Simulation summary

r2SCAN+rVV10 predicts that Ti substituting for Al at the coincidence interface of Al-terminated θ-CuAl2(001) with two sheets of graphene (most stable site, solute coverage 1 atom/1.08 nm², coincidence of 3:20 surface cells, twist angle 15°, in-plane strain in graphene of 3.5% and -0.4%) (remark: an idealized interface, with no sites tried inside the graphene) has a shortest Ti-Cu distance from the solute of 2.61 Å, a shortest Ti-Al distance from the solute of 2.75 Å, a Hirshfeld magnetic moment of the Ti solute of 0.00 μB and a Voronoi volume of the Ti solute of 15.4 Å³.